Simulation summary

| compound | space group | case | theory | remark | result |
|---|---|---|---|---|---|
| ordered GeSe0.75S0.25 | P-1 | Rh at the Ge position (RhGe), ordered alloy, Wyckoff 2i, site coordination 1 S + 2 Se, d_avg = 2.53 Å | r2SCAN+rVV10 with HSE06 band edges | a lower state may be missing | ZPL energy for hole capture by the -1 charge state 0.74 eV; dFC (hole capture, initial charge state -1) 0.30 eV; ⟨ħω⟩ (h⁺ capture, initial q = -1) 16 meV; lower bound on the Huang–Rhys factor S for hole capture in charge state -1 18.8; classical activation energy for non-radiative capture of a hole by the defect with charge -1 0.17 eV; emission bandwidth at 300 K for hole capture by a center of charge -1 0.30 eV |
| ordered ZnSe0.25S0.75 | P-43m | Sb at the Zn position (SbZn), chemically ordered alloy | r2SCAN with HSE06 band edges | - | ZPL energy for hole capture by the 0 charge state 2.08 eV; dFC (hole capture, initial charge state 0) 0.53 eV; ⟨ħω⟩ (h⁺ capture, initial q = 0) 20 meV; lower bound on the Huang–Rhys factor S for hole capture in charge state 0 26.3; classical activation energy for non-radiative capture of a hole by the defect with charge 0 1.13 eV; emission bandwidth at 300 K for hole capture by a center of charge 0 0.40 eV |
| tetragonal rutile SnO2 | - | Pt at the Sn position (PtSn) | HSE06 | - | ZPL energy for electron capture by the +1 charge state 2.04 eV; structural relaxation energy after a defect of charge +1 captures an electron 0.71 eV; ⟨ħω⟩ (e⁻ capture, initial q = +1) 83 meV; lower bound to the Huang-Rhys S factor for electron capture at a centre in charge state +1 8.6; classical ΔEb for nonradiative electron capture at charge +1 0.62 eV; luminescence peak if a centre of charge +1 captures an electron radiatively 1.33 eV |
| Al7BN8 | Cm | W at the B position (WB), chemically ordered alloy | r2SCAN with HSE06 band edges | - | ZPL energy for electron capture by the +2 charge state 3.02 eV; structural relaxation energy after a defect of charge +2 captures an electron 0.76 eV; ⟨ħω⟩ (e⁻ capture, initial q = +2) 96 meV; lower bound to the Huang-Rhys S factor for electron capture at a centre in charge state +2 7.9; classical ΔEb for nonradiative electron capture at charge +2 1.69 eV; PL band width W(300 K) for electron capture by the +2 state 0.65 eV |
| ordered Ga0.875Al0.125As | F-43m | W interstitial defect (W_i), chemically ordered alloy | HSE06 | a lower state may be missing; this method missed its lab check on levels | ZPL energy for hole capture by the 0 charge state 0.91 eV; dFC (hole capture, initial charge state 0) 0.17 eV; ⟨ħω⟩ (h⁺ capture, initial q = 0) 22 meV; lower bound on the Huang–Rhys factor S for hole capture in charge state 0 7.4; classical activation energy for non-radiative capture of a hole by the defect with charge 0 0.85 eV; emission peak energy for radiative hole capture in charge state 0 0.75 eV |
| ordered Mg0.125Zn0.875Se | F-43m | Sb at the Se position (SbSe), ordered alloy, 16e Wyckoff site, 4-fold Zn coordination, average bond length 2.47 Å | DD-RSH-CAM | this method missed its lab check on levels | ZPL energy for electron capture by the 0 charge state 1.73 eV; structural relaxation energy after a defect of charge 0 captures an electron 0.45 eV; ⟨ħω⟩ (e⁻ capture, initial q = 0) 23 meV; lower bound to the Huang-Rhys S factor for electron capture at a centre in charge state 0 19.4; classical ΔEb for nonradiative electron capture at charge 0 0.91 eV; luminescence peak if a centre of charge 0 captures an electron radiatively 1.28 eV |
| cubic GaSb | - | Nb at the Ga position (NbGa) | DD-RSH-CAM | an unsure finite-size correction | ZPL energy for hole capture by the -1 charge state 0.75 eV; dFC (hole capture, initial charge state -1) 0.36 eV; emission peak energy for radiative hole capture in charge state -1 0.39 eV |
| beta-YF3 | - | Ca at the Y position (CaY) | HSE06 | a lower state may be missing; not checked against measurements | ZPL energy for electron capture by the 0 charge state 9.18 eV; structural relaxation energy after a defect of charge 0 captures an electron 3.01 eV; ⟨ħω⟩ (e⁻ capture, initial q = 0) 58 meV; lower bound to the Huang-Rhys S factor for electron capture at a centre in charge state 0 52.1; classical ΔEb for nonradiative electron capture at charge 0 3.16 eV; luminescence peak if a centre of charge 0 captures an electron radiatively 6.17 eV |
| ordered Mg0.25Zn0.75Se | P-43m | Fe at the Zn position (FeZn), chemically ordered alloy | HSE06 | this method missed its lab check on levels | ZPL energy for electron capture by the +1 charge state 2.21 eV; structural relaxation energy after a defect of charge +1 captures an electron 0.30 eV; ⟨ħω⟩ (e⁻ capture, initial q = +1) 28 meV; lower bound to the Huang-Rhys S factor for electron capture at a centre in charge state +1 10.9; classical ΔEb for nonradiative electron capture at charge +1 3.02 eV; luminescence peak if a centre of charge +1 captures an electron radiatively 1.91 eV |
| ordered Mg0.75Cd0.25Te | P-43m | Zr at the Mg position (ZrMg), chemically ordered alloy | DD-RSH-CAM | - | ZPL energy for electron capture by the +2 charge state 2.09 eV; structural relaxation energy after a defect of charge +2 captures an electron 0.28 eV; ⟨ħω⟩ (e⁻ capture, initial q = +2) 23 meV; lower bound to the Huang-Rhys S factor for electron capture at a centre in charge state +2 12.3; classical ΔEb for nonradiative electron capture at charge +2 2.97 eV; luminescence peak if a centre of charge +2 captures an electron radiatively 1.81 eV |
| Ga3AlP4 | P-43m | Ba on Al's site, an ordered alloy | HSE06 | not checked against measurements | ZPL energy for electron capture by the 0 charge state 1.41 eV; structural relaxation energy after a defect of charge 0 captures an electron 0.31 eV; ⟨ħω⟩ (e⁻ capture, initial q = 0) 20 meV; lower bound to the Huang-Rhys S factor for electron capture at a centre in charge state 0 15.1; classical ΔEb for nonradiative electron capture at charge 0 0.99 eV; luminescence peak if a centre of charge 0 captures an electron radiatively 1.10 eV |
| C | Fd-3m | interstitial Ag | HSE06 | a lower state may be missing; not converged with the cell's size; this method missed its lab check on levels | ZPL energy for hole capture by the -1 charge state 2.85 eV; dFC (hole capture, initial charge state -1) 0.19 eV; ⟨ħω⟩ (h⁺ capture, initial q = -1) 76 meV; lower bound on the Huang–Rhys factor S for hole capture in charge state -1 2.5; classical activation energy for non-radiative capture of a hole by the defect with charge -1 9.39 eV; emission peak energy for radiative hole capture in charge state -1 2.66 eV |
| Si2CN4 | Aea2 | Hf at the Si position (HfSi) | r2SCAN with HSE06 band edges | may be too deep; the carriers may be the host's own; a charge may not be stable | ZPL energy for hole capture by the -2 charge state 4.51 eV; dFC (hole capture, initial charge state -2) 2.51 eV; ⟨ħω⟩ (h⁺ capture, initial q = -2) 45 meV; classical activation energy for non-radiative capture of a hole by the defect with charge -2 0.40 eV; emission bandwidth at 300 K for hole capture by a center of charge -2 0.95 eV |
| ordered In0.25Al0.75As | P-43m | Na at the Al position (NaAl), chemically ordered alloy | HSE06 | not converged with the cell's size | ZPL energy for electron capture by the -1 charge state 1.32 eV; structural relaxation energy after a defect of charge -1 captures an electron 0.32 eV; ⟨ħω⟩ (e⁻ capture, initial q = -1) 26 meV; lower bound to the Huang-Rhys S factor for electron capture at a centre in charge state -1 12.1; classical ΔEb for nonradiative electron capture at charge -1 0.78 eV; luminescence peak if a centre of charge -1 captures an electron radiatively 1.00 eV |
| ordered In0.25Al0.75P | P-43m | Mg interstitial defect (Mg_i), chemically ordered alloy | r2SCAN with HSE06 band edges | a lower state may be missing; the guest may have taken a host atom's site | ZPL energy for hole capture by the 0 charge state 2.09 eV; dFC (hole capture, initial charge state 0) 1.06 eV; emission bandwidth at 300 K for hole capture by a center of charge 0 0.56 eV |
| galena (PbS) | Fm-3m | Ge at the S position (GeS) | r2SCAN+rVV10 with HSE06 band edges | a lower state may be missing; this method missed its lab check on levels | ZPL energy for electron capture by the -1 charge state 0.60 eV; structural relaxation energy after a defect of charge -1 captures an electron 0.16 eV; PL band width W(300 K) for electron capture by the -1 state 0.21 eV |